Calculated properties

Formula	Space group	System	Method	Remark	Result
CuScSb2S5	Cmc2_1	electron carriers	HSE06 + SOC	-	largest ratio of power factor to scattering time at 300 K 5.0 ×10¹⁰ W/(m K² s); largest ratio of power factor to scattering time at 600 K 16 ×10¹⁰ W/(m K² s); largest ratio of power factor to scattering time at 900 K 27 ×10¹⁰ W/(m K² s)
NaBeSb	P6_3/mmc	p-type carriers	r²SCAN + SOC	The undoped crystal's own electrons and holes change the coefficient by 10 μV/K or more up to 10¹⁸ per cm³ at 900 K, and the second set's often at heavier doping and lower temperature too. Those values hang on the gap, and on giving electrons and holes the same relaxation time. r2SCAN usually makes a gap too narrow. HSE06 gives these bands a gap of 1.28 eV	Seebeck coefficient S at T = 600 K and doping concentration 1e+18 cm⁻³ 520 uV/K; Seebeck coefficient S at T = 600 K and doping concentration 1e+19 cm⁻³ 324 uV/K; Seebeck coefficient S at T = 600 K and doping concentration 1e+20 cm⁻³ 151 uV/K; Seebeck coefficient S at T = 600 K and doping concentration 1e+21 cm⁻³ 58 uV/K